Computed values

| Formula | Space group | Method | Compression modulus [GPa] |
|---|---|---|---|
| CuWO3 | Pm-3m | GGA-PBE | 225 |